Computed values

ordered TiNiIrGa<sub>0.5</sub>Al<sub>0.5</sub> (space group P-4m2, tetragonal) by r2SCAN -> volume 13 Å³/atom
NbVCoPt (space group Pmmm) by r2SCAN -> electrons per atom (filled shells, Nb 4d) 4.4, band centre from the Fermi level (filled shells, Nb 4d) -2.73 eV, electrons per atom (filled shells, V 3d) 3.9, band centre from the Fermi level (filled shells, V 3d) -1.84 eV, electrons per atom (filled shells, Co 3d) 7.8, band centre from the Fermi level (filled shells, Co 3d) -2.12 eV
type-II clathrate Ge (space group Fd-3m, cubic) by r2SCAN -> distance to the next valence band 0.04 eV
Sr<sub>3</sub>Au<sub>4</sub>Sn<sub>7</sub> (space group C2/m, monoclinic) by r2SCAN -> states at the Fermi level per eV per atom of its element (Sr 4d) 0.31, states at the Fermi level per eV per atom of its element (Au 5d) 0.084, states at the Fermi level per eV per atom of its element (Sn 5s) 0.071, states at the Fermi level per eV per atom of its element (Sn 5p) 0.38